Calculated properties

| Formula | Symmetry | Theory | Result |
|---|---|---|---|
| BiGa₂Mg₄ | I4̄m2, no. 119 | r2SCAN | number of electrons in occupied 4s states per Ga atom 1.7; barycentre of the filled part of the Ga 4s band referenced to the Fermi energy -6.04 eV; number of electrons in occupied 4p states per Ga atom 3.1; barycentre of the filled part of the Ga 4p band referenced to the Fermi energy -2.72 eV; number of electrons in occupied 6s states per Bi atom 1.9; barycentre of the filled part of the Bi 6s band referenced to the Fermi energy -11.31 eV |
| RuRhYb₂O₆ | C2/m, no. 12 | HSE06 | calculated band-gap energy 1.46 eV |
| YScSi2O7 | C2 | r2SCAN | Vzz at the Si nucleus 2.24 ×10²¹ V/m²; electric field gradient asymmetry η at the silicon nucleus 0.48 |
| TlZnEr | P6₃/mmc, no. 194 | r2SCAN | reflectance (λ = 450 nm) 50 %; reflectance (λ = 550 nm) 48 %; reflectance (λ = 633 nm) 55 %; reflectance (λ = 650 nm) 57 % |
| C₇H₆F₂ | P2₁/c, no. 14 | r2SCAN+rVV10 shifted to the HSE06 gap | static refractive index n(0) 1.69; electronic contribution to the dielectric constant 2.87; 589 nm refractive index 1.73; long-wavelength refractive-index anisotropy 0.236; Δn at 589 nm 0.265; Vd 27 |
| OsPb₂SrO₆ | P2₁/c, no. 14 | r2SCAN | μ_Os 0.92 μB |
| SnSr₃N | C2/m, no. 12 | r2SCAN+rVV10 shifted to the HSE06 gap | calculated absorption onset energy minus bandgap 0.28 eV; photon energy hν at the 10 per micron onset of direct absorption 1.08 eV; α at 589 nm (direct transitions only) 48 per μm; photovoltaic efficiency limit of a 0.5 μm film from direct optical transitions 12.0 % |
| Ge₃TeSe₂ | P2₁/m, no. 11 | r2SCAN+rVV10 | compression modulus 29 GPa |
| TiBaO₃ | C2/c, no. 15 | r2SCAN | electron DOS effective mass 14 m_e; conduction band effective density of states Nc at room temperature 1.4e+21 cm⁻³; E_CB2 − E_CB1 0.00 eV; effective mass of holes 11 m_e; hole DOS mass mdh 11 m_e; Nv at room temperature 9.1e+20 cm⁻³ |
| Co₅Ti | Cmmm, no. 65 | r2SCAN | fractional change in magnetic moment per fractional change in volume 0.87; incompressibility K 192 GPa |
| Ca₃Li₄Ge₂N₆ | C2/m, no. 12 | r2SCAN | Vzz at the Li nucleus 0.20 ×10²¹ V/m²; electric field gradient asymmetry η at the lithium nucleus 0.19; modulus of the lithium nuclear quadrupole coupling e²Qq/h 0.196 MHz; frequency of the uppermost Li NQR line 0.098 MHz; Vzz at the Ge nucleus -10.9 ×10²¹ V/m²; electric field gradient asymmetry η at the germanium nucleus 0.87 |
| PaRhIn5 | P4/mmm | r2SCAN | formation enthalpy -0.40 eV per atom |